Simulation summary

r2SCAN meta-GGA run on CoTi2V2 (No. 139) finished: average QTAIM atomic volume of Ti = 11.1 Å³, average QTAIM atomic volume of V = 14.7 Å³, average QTAIM atomic volume of Co = 18.1 Å³
r2SCAN meta-GGA run on Ac2CuS5Sb (No. 36) finished: average QTAIM atomic volume of Cu = 13.6 Å³, average QTAIM atomic volume of Ac = 23.7 Å³, average QTAIM atomic volume of Sb = 20.7 Å³, average QTAIM atomic volume of S = 26.4 Å³
r2SCAN meta-GGA run on NbPtRh (No. 63) finished: average QTAIM atomic volume of Nb = 12.4 Å³, average QTAIM atomic volume of Rh = 15.4 Å³, average QTAIM atomic volume of Pt = 18.7 Å³
r2SCAN+rVV10 run on Hg2Sn3S8 (C2/m) finished: average QTAIM atomic volume of Hg = 23.5 Å³, average QTAIM atomic volume of Sn = 14.8 Å³, average QTAIM atomic volume of S = 26.1 Å³
r2SCAN+rVV10 run on C16H6AuCuF10N2 (No. 1) finished: average QTAIM atomic volume of Cu = 16.2 Å³, average QTAIM atomic volume of Au = 28.2 Å³, average QTAIM atomic volume of C = 8.4 Å³, average QTAIM atomic volume of N = 18.6 Å³, average QTAIM atomic volume of H = 5.6 Å³, average QTAIM atomic volume of F = 15.2 Å³
r2SCAN meta-GGA run on elpasolite-type AlF6NaRb2 finished: average QTAIM atomic volume of Rb = 22.5 Å³, average QTAIM atomic volume of Na = 8.1 Å³, average QTAIM atomic volume of Al = 3.0 Å³, average QTAIM atomic volume of F = 14.2 Å³
r2SCAN meta-GGA run on rubidium hexahydroxostannate(IV) (No. 148) finished: average QTAIM atomic volume of Rb = 24.2 Å³, average QTAIM atomic volume of Sn = 10.0 Å³, average QTAIM atomic volume of O = 16.5 Å³, average QTAIM atomic volume of H = 2.2 Å³
r2SCAN+rVV10 run on Cl6Na2RbTl3 (No. 12) finished: average QTAIM atomic volume of Rb = 26.7 Å³, average QTAIM atomic volume of Na = 9.7 Å³, average QTAIM atomic volume of Tl = 32.1 Å³, average QTAIM atomic volume of Cl = 34.1 Å³
r2SCAN meta-GGA run on B2Mn3Y (No. 191) finished: average QTAIM atomic volume of Y = 14.2 Å³, average QTAIM atomic volume of Mn = 12.3 Å³, average QTAIM atomic volume of B = 11.4 Å³
r2SCAN+U run on ludwigite-type BCrNi2O5 finished: average QTAIM atomic volume of Ni = 8.6 Å³, average QTAIM atomic volume of Cr = 7.7 Å³, average QTAIM atomic volume of B = 1.6 Å³, average QTAIM atomic volume of O = 11.4 Å³
r2SCAN+rVV10 run on HfTe3Ti (No. 11) finished: average QTAIM atomic volume of Hf = 15.4 Å³, average QTAIM atomic volume of Ti = 11.7 Å³, average QTAIM atomic volume of Te = 35.1 Å³
r2SCAN meta-GGA run on Pd5Te2 (C2/c) finished: average QTAIM atomic volume of Pd = 17.0 Å³, average QTAIM atomic volume of Te = 20.7 Å³
r2SCAN+rVV10 run on Sr2Au3ZnSb4 (P-4m2) finished: average QTAIM atomic volume of Sr = 20.6 Å³, average QTAIM atomic volume of Au = 27.2 Å³, average QTAIM atomic volume of Zn = 17.8 Å³, average QTAIM atomic volume of Sb = 28.3 Å³
r2SCAN meta-GGA run on MgPdSn2 (No. 63) finished: average QTAIM atomic volume of Mg = 7.9 Å³, average QTAIM atomic volume of Pd = 25.6 Å³, average QTAIM atomic volume of Sn = 26.4 Å³
r2SCAN meta-GGA run on Hf2IrNi2 (No. 127) finished: average QTAIM atomic volume of Hf = 12.5 Å³, average QTAIM atomic volume of Ni = 14.2 Å³, average QTAIM atomic volume of Ir = 22.2 Å³
r2SCAN meta-GGA run on Li2AgZnF8 (Cmmm) finished: average QTAIM atomic volume of Li = 3.0 Å³, average QTAIM atomic volume of Ag = 11.5 Å³, average QTAIM atomic volume of Zn = 8.4 Å³, average QTAIM atomic volume of F = 13.5 Å³
r2SCAN meta-GGA run on GdTlZn (No. 194) finished: average QTAIM atomic volume of Gd = 19.7 Å³, average QTAIM atomic volume of Zn = 19.6 Å³, average QTAIM atomic volume of Tl = 30.3 Å³
r2SCAN meta-GGA run on AuNdSn (No. 194) finished: average QTAIM atomic volume of Nd = 21.3 Å³, average QTAIM atomic volume of Au = 27.8 Å³, average QTAIM atomic volume of Sn = 27.5 Å³
r2SCAN+rVV10 run on caesium silver antimony chloride double perovskite finished: average QTAIM atomic volume of Cs = 38.3 Å³, average QTAIM atomic volume of Ag = 18.1 Å³, average QTAIM atomic volume of Sb = 18.1 Å³, average QTAIM atomic volume of Cl = 31.0 Å³
r2SCAN meta-GGA run on Ir6Y5Zr (No. 65) finished: average QTAIM atomic volume of Y = 13.6 Å³, average QTAIM atomic volume of Zr = 12.9 Å³, average QTAIM atomic volume of Ir = 25.7 Å³
r2SCAN meta-GGA run on Ga3IrPd2Zn3 (No. 189) finished: average QTAIM atomic volume of Ir = 20.2 Å³, average QTAIM atomic volume of Pd = 18.2 Å³, average QTAIM atomic volume of Zn = 12.5 Å³, average QTAIM atomic volume of Ga = 13.0 Å³
r2SCAN meta-GGA run on BaPd4P2 (P42/mnm) finished: average QTAIM atomic volume of Ba = 22.5 Å³, average QTAIM atomic volume of Pd = 17.1 Å³, average QTAIM atomic volume of P = 16.6 Å³
r2SCAN meta-GGA run on FO4PSn (No. 62) finished: average QTAIM atomic volume of Sn = 9.4 Å³, average QTAIM atomic volume of P = 2.7 Å³, average QTAIM atomic volume of O = 15.8 Å³, average QTAIM atomic volume of F = 14.3 Å³
r2SCAN meta-GGA run on ClO8PaS2 (No. 164) finished: average QTAIM atomic volume of Pa = 15.7 Å³, average QTAIM atomic volume of S = 3.5 Å³, average QTAIM atomic volume of Cl = 25.6 Å³, average QTAIM atomic volume of O = 15.7 Å³
r2SCAN+rVV10 run on P2Rb2S6 (No. 71) finished: average QTAIM atomic volume of Rb = 27.2 Å³, average QTAIM atomic volume of P = 10.2 Å³, average QTAIM atomic volume of S = 31.8 Å³
r2SCAN meta-GGA run on AgSc2Y (No. 62) finished: average QTAIM atomic volume of Y = 20.7 Å³, average QTAIM atomic volume of Sc = 20.8 Å³, average QTAIM atomic volume of Ag = 36.2 Å³
r2SCAN+rVV10 run on LuPSe4 (No. 2) finished: average QTAIM atomic volume of Lu = 14.8 Å³, average QTAIM atomic volume of P = 14.5 Å³, average QTAIM atomic volume of Se = 32.0 Å³
r2SCAN meta-GGA run on CuSScSrTe2 (No. 63) finished: average QTAIM atomic volume of Sr = 19.5 Å³, average QTAIM atomic volume of Cu = 14.1 Å³, average QTAIM atomic volume of Sc = 11.3 Å³, average QTAIM atomic volume of Te = 39.1 Å³, average QTAIM atomic volume of S = 26.5 Å³
r2SCAN meta-GGA run on HfTa3Ni2 (Fmm2) finished: average QTAIM atomic volume of Hf = 14.0 Å³, average QTAIM atomic volume of Ta = 17.3 Å³, average QTAIM atomic volume of Ni = 14.7 Å³
r2SCAN meta-GGA run on Co2Ni3 (No. 139) finished: average QTAIM atomic volume of Co = 10.4 Å³, average QTAIM atomic volume of Ni = 10.7 Å³
r2SCAN+U run on As2FeO4 (No. 135) finished: average QTAIM atomic volume of Fe = 9.2 Å³, average QTAIM atomic volume of As = 19.5 Å³, average QTAIM atomic volume of O = 13.5 Å³
r2SCAN meta-GGA run on Ir4La8Rh (No. 166) finished: average QTAIM atomic volume of La = 30.3 Å³, average QTAIM atomic volume of Rh = 31.9 Å³, average QTAIM atomic volume of Ir = 33.8 Å³